DFT results

At the DFT-PBE level, Co₉Mg₅P₇ (space group P6̄, #174) (-2% uniaxial strain along [0001]) (remark: doubtful: the cell isn't fully relaxed) shows a D(E) averaged from about 0.4 eV below to about 0.4 eV above E_F of 0.673 states/eV per atom, an elastic strain energy of 2.596 meV per atom and a tension-positive uniaxial stress of -3.055 GPa.
At the DFT-PBEsol level, FeCo (space group Fd3̄m, #227) shows a D(E) averaged from about 0.4 eV below to about 0.4 eV above E_F of 1.237 states/eV per atom, a spin polarization near E_F of -45.20 % and a largest local spin magnetic moment μ_spin of 2.484 μB. As measured, Fe0.5Co0.5 (alloy) has an ordered moment of 2.9 μB (for Fe, neutron diffraction).
At the optB88-vdW level, TiWRe₂Te₈ (space group Pm, #6) shows a D(E) averaged from about 0.4 eV below to about 0.4 eV above E_F of 0.520 states/eV per atom.
According to DFT-PBE, WZrB₄ (space group P6̄m2, #187) (+3.6% shear strain between [1-100] and [0001]) has a D(E) averaged from about 0.4 eV below to about 0.4 eV above E_F of 0.192 states/eV per atom, an elastic strain energy of 7.893 meV per atom and a shearing stress (τ) of 6.796 GPa.
According to DFT (r2SCAN), Ta₅ZrC₆ (space group P3̄m1, #164) (-1% uniaxial strain along [11-20]) has a D(E) averaged from about 0.4 eV below to about 0.4 eV above E_F of 0.283 states/eV per atom, an elastic strain energy of 1.864 meV per atom and a tension-positive uniaxial stress of -5.256 GPa.
At the DFT (LDA) level, Al₈CuNi₆Pt (space group Pmmm, #47) shows a D(E) averaged from about 0.4 eV below to about 0.4 eV above E_F of 0.343 states/eV per atom.
At the DFT (r2SCAN) level, aurostibite (gold diantimonide) shows a D(E) averaged from about 0.4 eV below to about 0.4 eV above E_F of 0.395 states/eV per atom.
At the DFT-PBEsol level, WMoGe2Si2 (space group Amm2) shows a D(E) averaged from about 0.4 eV below to about 0.4 eV above E_F of 0.197 states/eV per atom.
According to DFT (r2SCAN), NbHfN₂ (space group P1̄, #2) has a D(E) averaged from about 0.4 eV below to about 0.4 eV above E_F of 0.229 states/eV per atom.
According to DFT (LDA), PtMnAs (space group P6̄2m, #189) (spins ferromagnetic) has a D(E) averaged from about 0.4 eV below to about 0.4 eV above E_F of 0.601 states/eV per atom, a spin polarization near E_F of -6.88 % and a largest local spin magnetic moment μ_spin of 3.509 μB.
According to DFT-PBEsol, Pt₂MoSi₃ (space group Pmc2₁, #26) (+3% uniaxial strain along [100]) has a D(E) averaged from about 0.4 eV below to about 0.4 eV above E_F of 0.212 states/eV per atom, an elastic strain energy of 9.167 meV per atom and a tension-positive uniaxial stress of 6.779 GPa.
At the DFT (r2SCAN) level, Nb₃Ta₃CN₅ (space group Cm, #8) shows a D(E) averaged from about 0.4 eV below to about 0.4 eV above E_F of 0.259 states/eV per atom.
According to DFT-PBEsol, Cu₂La₂BaO₆ (space group I4/mmm, #139) (on the lattice of SrLa2Cu2O6) has a D(E) averaged from about 0.4 eV below to about 0.4 eV above E_F of 0.181 states/eV per atom.
According to DFT (r2SCAN), Ti₃NbO₈ (space group C2/m, #12) (+2.4% biaxial strain in the (100) plane) (remark: doubtful: the average over energy may be far from the value at the Fermi level itself, and can even change the other way) has a D(E) averaged from about 0.4 eV below to about 0.4 eV above E_F of 0.377 states/eV per atom.
At the DFT (LDA) level, ReSTe (space group P3̄m1, #164) shows a D(E) averaged from about 0.4 eV below to about 0.4 eV above E_F of 0.713 states/eV per atom.
At the DFT-PBEsol level, VWTa₄C₆ (space group P3m1, #156) shows a D(E) averaged from about 0.4 eV below to about 0.4 eV above E_F of 0.382 states/eV per atom.
At the DFT (LDA) level, Zr4Nb3N7 (space group C2/m) shows a D(E) averaged from about 0.4 eV below to about 0.4 eV above E_F of 0.364 states/eV per atom.
According to DFT (LDA), TiNb₃O₈ (space group Cmmm, #65) (-4.5% uniaxial strain along [010], other dimensions held) has a D(E) averaged from about 0.4 eV below to about 0.4 eV above E_F of 0.549 states/eV per atom.
At the PW91 level, Mo₂Hf₄CN₅ (space group P3̄m1, #164) shows a D(E) averaged from about 0.4 eV below to about 0.4 eV above E_F of 0.411 states/eV per atom.
According to r2SCAN+D3(BJ), Bi₂Se (space group P3̄m1, #164) has a D(E) averaged from about 0.4 eV below to about 0.4 eV above E_F of 0.462 states/eV per atom.
According to vdW-DF-cx, Nb2WIrO8 (space group Cmm2) (remark: doubtful) has a D(E) averaged from about 0.4 eV below to about 0.4 eV above E_F of 0.332 states/eV per atom.
According to DFT-PBE, TaW₃S₄Se₄ (space group P3m1, #156) (+1.6% biaxial strain in the (0001) plane) has a D(E) averaged from about 0.4 eV below to about 0.4 eV above E_F of 0.192 states/eV per atom.
According to vdW-DF, FeLi₂O₃ (space group C2/m, #12) (+1% biaxial strain in the (001) plane) has a D(E) averaged from about 0.4 eV below to about 0.4 eV above E_F of 0.418 states/eV per atom and a largest local spin magnetic moment μ_spin of 1.700 μB.
At the DFT-PBE level, MoNb₇N₈ (space group Pmm2, #25) (-1.6% biaxial strain in the (010) plane) shows a D(E) averaged from about 0.4 eV below to about 0.4 eV above E_F of 0.201 states/eV per atom, an elastic strain energy of 12.29 meV per atom and an average in-plane stress (σ_xx + σ_yy)/2 (tensile > 0) of -11.73 GPa.